Relaxed structures from a DFT study of interstitial H near the interface of amorphous La2O3 on amorphous HfO2

They can include metastable forms and reference structures, such as a clean host or a free molecule. Learned potentials proposed many of the starting structures, and made any amorphous part.

A periodic cell (HHf40La36O134, net moment 1 μB), relaxed in HSE06:
211
Lattice="11 0 0 0 11 0 0 0 24.8596" pbc="T T T"
La 1.964 9.2 0.108
La 1.204 4.705 0.31
O 4.417 6.182 0.305
O 8.283 2.209 0.379
Hf 9.669 7.149 0.358
O 0.577 7.417 0.881
La 7.588 10.558 0.906
O 0.718 10.873 0.872
La 4.39 1.956 1.103
O 0.322 3.043 1.495
La 7.601 4.384 1.484
O 8.841 8.544 1.452
O 5.902 8.605 1.579
O 9.512 5.649 1.716
O 2.885 8.598 2.057
O 6.032 0.614 2.274
O 3.789 3.784 2.383
La 4.036 5.982 2.842
La 0.788 0.794 2.977
O 3.275 0.84 3.125
O 6.383 5.732 3.055
La 4.57 9.789 3.222
La 0.819 7.963 3.34
O 9.527 0.208 3.443
La 7.706 7.719 3.421
O 8.16 3.506 3.552
La 10.641 4.272 3.681
O 1.592 5.859 3.699
La 7.595 1.272 4.003
O 1.018 2.59 4.522
La 3.496 2.756 4.536
O 9.745 7.87 4.459
O 6.588 9.381 4.508
O 1.115 10.018 4.465
O 4.28 4.954 5.017
O 3.863 8.217 4.996
O 5.8 2.29 5.266
La 6.586 4.543 5.251
La 9.889 10.08 5.673
O 7.331 6.665 5.806
O 10.092 4.379 5.858
O 8.443 0.872 6.173
La 2.662 10.437 6.224
La 2.624 6.383 6.336
O 0.693 7.615 6.51
La 5.683 8.246 6.524
La 9.613 6.56 6.61
O 2.862 1.919 6.725
La 0.547 2.624 6.892
O 5.068 10.461 7.116
O 0.592 10.846 7.154
La 6.565 1.233 7.399
O 1.706 4.519 7.643
O 9.152 8.817 7.646
O 3.058 8.69 7.827
O 4.317 5.816 7.886
O 6.465 3.507 8.005
La 3.907 3.483 8.284
La 0.644 8.837 8.522
O 9.611 5.955 8.895
O 5.925 8.153 9.071
O 0.516 2.348 9.3
La 4.349 9.956 9.356
O 7.438 0.272 9.499
O 4.44 1.348 9.582
La 7.728 4.799 9.578
La 8.056 8.996 9.653
La 0.554 4.896 9.882
La 3.934 6.624 9.947
O 1.67 7.081 9.994
O 2.093 10.307 10.001
La 9.715 1.02 10.189
O 2.876 4.044 10.361
O 10.247 9.651 10.357
O 9.19 3.4 10.538
La 2.135 1.411 10.713
O 5.906 4.068 11.123
La 6.091 1.773 11.298
O 3.906 8.555 11.514
La 1.306 8.847 11.744
O 7.869 5.898 11.779
O 8.335 1.211 12.113
O 0.076 1.361 12.203
O 4.412 5.873 12.293
O 7.653 9.546 12.296
O 3.833 1.677 12.39
O 0.894 4.67 12.392
O 10.761 7.146 12.37
La 3.114 3.935 12.747
Hf 6.351 5.128 12.813
La 9.601 3.266 12.863
La 8.643 7.678 13.106
O 2.026 10.739 13.177
Hf 4.22 7.679 13.276
O 7.197 3.315 13.372
O 2.219 7.459 13.526
O 6.005 0.763 13.576
O 6.213 7.176 13.646
Hf 8.028 10.989 13.592
Hf 0.713 6.175 13.788
Hf 3.862 0.37 14.018
Hf 0.414 0.589 14.11
O 9.848 9.912 14.12
O 4.332 9.403 14.359
O 9.58 1.548 14.529
O 5.2 4.376 14.473
O 1.326 2.293 14.591
O 10.568 4.589 14.716
O 2.368 5.019 14.859
O 7.889 5.869 14.879
Hf 6.28 2.462 14.971
O 10.306 7.271 15.034
O 4.195 1.992 15.096
O 4.419 7.038 15.431
O 7.637 8.931 15.399
O 7.481 0.77 15.62
Hf 6.511 7.134 15.719
O 2.624 10.85 15.858
Hf 1.109 3.704 15.95
O 8.014 3.307 16.1
Hf 4.09 4.883 16.1
Hf 9.683 8.978 16.068
O 10.941 0.064 16.187
Hf 9.428 5.54 16.15
O 5.02 10.919 16.319
Hf 3.89 9.06 16.36
Hf 9.271 1.45 16.604
O 5.447 3.031 16.893
O 2.891 3.419 16.852
O 0.424 5.668 16.879
Hf 6.741 10.25 16.994
O 8.738 7.262 17.09
Hf 3.79 1.513 17.169
O 10.672 2.903 17.152
O 5.92 5.582 17.187
O 2.186 8.383 17.225
O 5.66 8.403 17.215
O 8.768 10.473 17.417
Hf 1.427 10.384 17.545
O 3.336 6.045 17.616
O 10.813 9.018 17.744
Hf 7.075 3.811 17.849
H 7.012 1.171 17.992
O 1.846 1.4 18.037
O 8.77 4.943 18.03
O 7.826 1.837 18.212
O 3.474 10.368 18.225
Hf 1.433 6.608 18.305
O 1.416 4.518 19.009
Hf 4.806 6.291 18.959
O 6.173 10.26 18.984
O 10.055 1.111 19.125
O 4.615 1.697 19.154
Hf 0.567 2.646 19.158
Hf 8.891 6.574 19.194
O 8.464 8.545 19.273
Hf 9.818 10.067 19.317
O 6.836 6.542 19.593
O 10.86 6.981 19.645
O 0.891 10.379 19.574
O 7.032 3.442 19.841
O 4.461 4.581 19.824
Hf 4.444 10.798 19.94
O 2.716 6.646 20.07
O 4.773 7.924 20.14
Hf 6.659 8.635 20.169
O 9.954 3.34 20.338
Hf 8.461 1.909 20.428
O 1.716 2.631 20.84
Hf 5.265 2.867 20.782
Hf 2.43 4.689 20.819
O 8.48 10.803 20.812
O 3.13 9.654 21.131
O 10.33 9.139 21.248
O 9.064 5.899 21.3
O 5.722 9.981 21.414
O 0.651 5.242 21.512
Hf 1.209 9.972 21.47
O 4.123 1.074 21.664
O 6.713 1.733 21.662
O 7.551 7.966 21.826
Hf 10.815 7.052 21.941
Hf 3.6 7.665 21.868
O 3.735 3.523 22.02
Hf 10.124 4.078 22.29
O 6.121 4.269 22.314
O 9.095 2.229 22.43
O 1.531 8.147 22.432
Hf 7.358 5.97 22.525
Hf 8.572 9.586 22.542
O 2.993 5.857 22.584
O 1.093 0.463 22.688
O 5.378 6.703 22.719
Hf 2.49 2.031 22.814
Hf 4.998 10.737 23.133
O 0.645 3.149 23.376
O 8.401 4.423 23.432
O 9.708 8.105 23.382
Hf 7.251 2.603 23.519
Hf 4.509 4.792 23.62
O 10.62 5.772 23.671
O 4.099 8.843 23.651
O 6.684 9.462 23.846
O 9.066 10.765 23.971
O 3.371 0.605 24.133
O 6.06 1.01 24.212
O 3.078 3.411 24.373
O 7.417 6.648 24.469
La 10.476 1.458 24.581
Hf 5.679 7.765 24.659
O 5.863 3.658 24.782

A periodic cell (HHf40La36O134, charge -1), relaxed in HSE06:
211
Lattice="11 0 0 0 11 0 0 0 24.8596" pbc="T T T"
La 1.961 9.208 0.09
La 1.216 4.669 0.242
O 8.238 2.143 0.34
O 4.421 6.102 0.322
Hf 9.665 7.126 0.352
O 0.562 7.417 0.873
La 7.557 10.516 0.855
O 0.684 10.856 0.903
La 4.397 1.919 1.107
La 7.616 4.329 1.42
O 8.841 8.538 1.44
O 0.289 3.036 1.496
O 5.886 8.558 1.568
O 9.47 5.67 1.749
O 2.884 8.566 2.057
O 6.03 0.57 2.265
O 3.777 3.744 2.4
La 4.039 5.939 2.825
La 0.799 0.79 2.986
O 6.391 5.687 3.035
O 3.282 0.803 3.18
La 4.57 9.75 3.214
La 0.813 7.955 3.307
La 7.72 7.677 3.387
O 9.559 0.201 3.492
O 8.169 3.458 3.509
La 10.645 4.262 3.656
O 1.597 5.867 3.727
La 7.599 1.232 3.99
O 1.032 2.595 4.531
O 9.746 7.854 4.46
O 6.601 9.342 4.493
O 1.117 9.992 4.467
La 3.51 2.74 4.554
O 4.297 4.941 5.024
O 3.874 8.228 5.029
La 6.618 4.523 5.201
O 5.823 2.275 5.264
La 9.896 10.061 5.672
O 10.07 4.365 5.838
O 7.338 6.639 5.801
O 8.432 0.841 6.173
La 2.668 10.435 6.21
La 2.63 6.39 6.327
O 0.693 7.608 6.538
La 5.714 8.247 6.516
La 9.621 6.547 6.608
O 2.869 1.929 6.747
La 0.552 2.64 6.894
O 5.084 10.462 7.113
O 0.596 10.844 7.156
La 6.572 1.236 7.401
O 1.709 4.531 7.642
O 9.135 8.796 7.665
O 3.042 8.732 7.838
O 4.312 5.845 7.903
O 6.466 3.507 8.016
La 3.932 3.507 8.284
La 0.649 8.847 8.53
O 9.645 5.915 8.89
O 5.913 8.174 9.082
O 0.496 2.373 9.308
La 4.344 9.986 9.351
O 7.451 0.284 9.521
O 4.469 1.364 9.57
La 7.74 4.796 9.575
La 8.049 8.998 9.675
La 0.586 4.92 9.9
La 3.971 6.663 9.966
O 1.704 7.101 10.011
O 2.087 10.334 10.019
La 9.725 1.018 10.219
O 2.89 4.038 10.361
O 10.245 9.637 10.376
O 9.144 3.38 10.591
La 2.144 1.449 10.695
O 5.894 4.093 11.124
La 6.138 1.791 11.299
O 3.924 8.609 11.556
O 7.809 6.003 11.695
La 1.313 8.866 11.759
O 8.362 1.191 12.15
O 0.106 1.361 12.214
O 4.418 5.919 12.311
O 7.669 9.544 12.316
O 3.855 1.669 12.358
O 0.938 4.663 12.402
O 10.794 7.12 12.354
La 3.155 3.94 12.756
Hf 6.367 5.166 12.798
La 9.63 3.233 12.91
La 8.689 7.681 13.086
O 2.043 10.725 13.217
O 7.221 3.35 13.342
Hf 4.233 7.722 13.314
O 6.033 0.772 13.575
O 2.233 7.497 13.551
Hf 8.055 10.968 13.635
O 6.224 7.205 13.657
Hf 0.749 6.176 13.8
Hf 3.879 0.37 13.981
Hf 0.424 0.583 14.144
O 9.897 9.887 14.095
O 5.185 4.366 14.424
O 4.425 9.441 14.428
O 9.59 1.502 14.558
O 1.323 2.291 14.635
O 10.615 4.584 14.726
O 7.947 5.891 14.794
Hf 6.302 2.463 14.943
O 2.393 5.047 14.867
O 10.356 7.263 15.03
O 4.184 1.971 15.058
O 7.692 8.999 15.413
O 4.44 7.069 15.474
O 7.489 0.772 15.655
Hf 6.577 7.158 15.704
O 2.721 10.847 15.906
Hf 1.137 3.723 15.989
O 8.079 3.312 16.05
Hf 4.137 4.93 16.075
Hf 9.422 5.49 16.139
Hf 9.752 8.968 16.058
O -0.001 10.984 16.182
Hf 3.958 9.112 16.43
O 5.125 0.019 16.489
Hf 9.263 1.474 16.69
O 5.496 2.979 16.793
O 2.945 3.451 16.842
O 0.423 5.647 16.93
O 6.022 5.603 17.03
O 8.733 7.232 17.047
Hf 6.839 10.277 17.05
Hf 3.793 1.541 17.157
O 10.702 2.897 17.169
O 5.792 8.468 17.188
O 2.266 8.364 17.257
O 8.834 10.445 17.422
Hf 1.462 10.352 17.577
O 3.411 5.979 17.729
O 10.858 8.963 17.76
Hf 7.117 3.686 17.877
O 1.863 1.394 18.018
O 8.783 4.902 18.01
O 7.832 1.807 18.203
O 3.499 10.37 18.274
Hf 1.476 6.573 18.376
H 5.431 4.118 18.764
Hf 5.021 6.104 18.913
O 6.221 10.319 18.993
O 10.078 1.058 19.057
O 1.474 4.47 19.052
O 4.585 1.769 19.188
Hf 0.595 2.605 19.183
Hf 8.916 6.538 19.158
O 8.451 8.523 19.244
Hf 9.844 10.015 19.327
O 6.919 6.491 19.584
O 10.834 6.939 19.648
O 0.906 10.375 19.588
O 7.271 3.519 19.932
O 4.774 7.776 20.031
Hf 4.449 10.845 19.982
Hf 6.621 8.597 20.121
O 9.991 3.239 20.349
O 2.412 6.699 20.258
Hf 8.453 1.846 20.351
O 4.362 4.979 20.367
Hf 5.378 3.124 20.607
O 8.494 10.759 20.806
O 1.704 2.575 20.882
Hf 2.377 4.626 20.933
O 3.125 9.482 21.03
O 10.354 9.092 21.24
O 9.054 5.854 21.313
O 5.684 9.912 21.39
O 6.576 1.738 21.543
O 0.573 5.164 21.533
Hf 1.249 9.906 21.477
O 3.915 0.833 21.733
Hf 3.549 7.54 21.785
O 7.501 7.934 21.78
Hf 10.834 7 21.933
O 3.789 3.365 22.038
Hf 10.062 4.02 22.297
O 6.162 4.25 22.327
O 9.005 2.176 22.401
Hf 7.365 5.957 22.545
O 1.508 8.13 22.519
Hf 8.559 9.527 22.513
O 1.098 0.361 22.743
O 2.903 5.765 22.711
O 5.347 6.633 22.72
Hf 2.503 1.929 22.84
Hf 4.951 10.644 23.139
O 9.645 8.012 23.338
Hf 7.19 2.547 23.445
O 0.596 3.092 23.372
O 8.382 4.377 23.479
Hf 4.5 4.723 23.595
O 10.609 5.729 23.697
O 4.074 8.78 23.651
O 6.67 9.396 23.824
O 9.073 10.69 23.949
O 3.369 0.514 24.238
O 6.046 0.949 24.156
O 3.059 3.331 24.384
O 7.395 6.616 24.482
La 10.438 1.419 24.585
Hf 5.631 7.705 24.651
O 5.835 3.591 24.771

A periodic cell (HHf40La36O134, net moment 1 μB), relaxed in HSE06:
211
Lattice="11 0 0 0 11 0 0 0 24.8596" pbc="T T T"
La 1.951 9.227 0.06
O 4.448 6.21 0.304
Hf 9.612 7.127 0.331
O 8.286 2.238 0.431
La 1.205 4.792 0.536
O 0.516 7.492 0.83
O 0.746 10.895 0.883
La 7.61 10.564 0.953
La 4.403 1.971 1.123
O 8.83 8.523 1.465
O 0.316 2.999 1.557
La 7.503 4.409 1.574
O 5.902 8.637 1.55
O 9.477 5.614 1.679
O 2.854 8.614 2.013
O 6.002 0.613 2.278
O 4.034 3.759 2.464
La 4.038 6.029 2.884
La 0.758 0.766 3.006
O 1.489 5.66 2.987
O 6.365 5.796 3.096
O 3.238 0.821 3.217
La 0.772 7.894 3.221
La 4.545 9.785 3.181
O 9.452 0.216 3.414
La 7.712 7.72 3.446
O 8.095 3.514 3.609
La 10.548 4.192 3.656
La 7.502 1.264 4.059
O 9.782 7.778 4.445
O 1.05 9.935 4.43
O 6.636 9.468 4.473
O 0.977 2.557 4.553
La 3.451 2.798 4.563
O 3.944 8.088 4.852
O 4.152 5.001 5.085
O 5.734 2.325 5.319
La 6.497 4.576 5.377
La 9.833 10.06 5.632
O 7.311 6.723 5.807
O 10.122 4.388 5.862
La 2.617 10.593 6.133
O 8.391 0.835 6.193
La 5.705 8.392 6.443
La 2.716 6.517 6.552
O 0.664 7.486 6.613
La 9.586 6.518 6.67
O 2.791 1.962 6.79
La 0.48 2.7 6.949
O 5.032 10.594 7.002
O 0.533 10.894 7.088
La 6.553 1.299 7.47
O 3.004 8.848 7.634
O 9.172 8.78 7.625
O 1.737 4.562 7.71
O 6.508 3.655 7.829
O 4.392 5.845 7.987
La 3.906 3.507 8.295
La 0.622 8.941 8.462
O 5.808 8.356 8.917
O 9.597 5.774 8.975
O 0.229 2.421 9.345
La 4.302 10.125 9.27
O 4.637 1.449 9.438
O 7.348 0.159 9.574
La 7.654 4.723 9.607
La 7.987 8.869 9.652
La 0.723 5.077 9.9
O 1.875 7.127 9.9
O 2.061 10.387 9.947
La 4.295 6.752 10.031
La 9.581 0.884 10.231
O 2.798 3.818 10.346
O 10.23 9.549 10.35
O 8.389 2.864 10.608
La 1.944 1.506 10.676
O 5.752 4.065 11.2
La 6.187 1.746 11.314
O 3.959 8.624 11.567
La 1.389 8.755 11.657
O 10.983 1.387 12.162
O 8.206 5.276 12.194
O 7.568 9.213 12.169
O 3.744 1.564 12.267
O 4.376 5.925 12.334
O 10.853 7.037 12.264
O 8.381 0.944 12.415
O 0.985 4.612 12.375
La 3.212 3.881 12.694
La 9.347 3.236 12.86
Hf 6.304 5.059 12.883
La 8.709 7.399 12.999
O 1.858 10.551 13.201
Hf 4.25 7.716 13.335
O 7.013 3.12 13.43
O 2.259 7.426 13.539
O 5.882 0.594 13.596
Hf 7.732 10.566 13.572
O 6.256 7.105 13.665
Hf 0.78 6.103 13.758
Hf 3.613 0.425 13.949
Hf 0.243 0.492 13.96
O 9.748 9.944 14.097
O 1.713 1.941 14.365
O 4.294 9.499 14.398
O 5.138 4.437 14.487
O 10.568 4.595 14.678
O 2.288 4.86 14.819
O 10.15 2.004 14.852
O 4.2 1.991 15.037
Hf 6.242 2.193 15.018
O 7.886 5.793 14.985
O 10.313 7.269 14.951
O 7.627 8.947 15.371
O 7.712 0.676 15.453
O 4.448 7.133 15.478
Hf 0.99 3.324 15.582
Hf 6.529 7.089 15.748
Hf 9.743 8.947 16.035
O 2.743 10.883 15.963
Hf 3.98 4.761 16.102
O 10.995 10.922 16.134
O 8.005 3.147 16.172
Hf 9.497 5.54 16.188
Hf 3.965 9.124 16.386
O 5.217 0.151 16.452
Hf 9.331 1.454 16.686
O 2.697 3.302 16.754
O 5.292 3.097 16.869
O 0.37 5.815 16.929
Hf 6.863 10.29 16.993
O 8.764 7.276 17.081
Hf 3.729 1.523 17.169
O 10.743 2.955 17.182
O 5.917 5.561 17.223
O 2.272 8.387 17.218
O 5.783 8.502 17.196
O 8.848 10.407 17.398
O 3.341 5.98 17.612
Hf 1.45 10.339 17.555
Hf 7.003 3.741 17.789
O 10.865 8.963 17.768
O 7.339 1.51 17.855
O 8.702 4.917 18.022
O 1.827 1.345 18.089
O 3.528 10.349 18.242
Hf 1.448 6.625 18.297
H 6.927 1.117 18.635
O 9.849 1.203 18.934
O 1.448 4.549 19.039
Hf 4.816 6.256 18.957
O 6.302 10.339 18.991
Hf 0.617 2.717 19.12
O 4.641 1.693 19.151
Hf 8.917 6.555 19.187
O 8.497 8.538 19.283
Hf 9.808 10.082 19.294
O 6.859 6.531 19.633
O 0.816 10.491 19.575
O 7.126 3.211 19.739
O 10.882 6.97 19.677
O 4.527 4.54 19.83
Hf 4.484 10.8 19.938
O 2.796 6.636 20.07
O 4.79 7.976 20.051
Hf 6.686 8.624 20.161
O 10.053 3.296 20.417
Hf 8.555 1.906 20.604
O 1.769 2.651 20.841
Hf 5.294 2.839 20.817
Hf 2.466 4.698 20.845
O 8.576 10.846 20.856
O 3.126 9.677 21.076
O 10.353 9.138 21.241
O 9.089 5.899 21.289
O 5.75 9.978 21.405
O 0.693 5.258 21.536
Hf 1.211 10 21.452
O 4.181 1.084 21.647
O 6.762 1.746 21.738
Hf 3.631 7.695 21.827
O 7.579 7.986 21.812
Hf 10.837 7.068 21.93
O 3.766 3.517 22.054
O 6.137 4.292 22.273
Hf 10.198 4.11 22.369
O 1.56 8.167 22.402
O 9.147 2.236 22.52
Hf 7.371 5.979 22.491
O 3.039 5.888 22.56
Hf 8.592 9.591 22.581
O 1.112 0.463 22.698
O 5.397 6.748 22.685
Hf 2.477 2.075 22.847
Hf 5.035 10.774 23.134
O 0.682 3.14 23.417
O 8.413 4.446 23.419
O 9.716 8.105 23.37
Hf 7.268 2.635 23.593
Hf 4.507 4.819 23.629
O 4.121 8.889 23.626
O 10.649 5.782 23.691
O 6.725 9.49 23.834
O 9.099 10.764 24.015
O 3.396 0.649 24.112
O 6.078 1.024 24.255
O 3.084 3.483 24.425
O 7.423 6.674 24.438
La 10.49 1.484 24.637
Hf 5.689 7.794 24.632
O 5.875 3.681 24.769
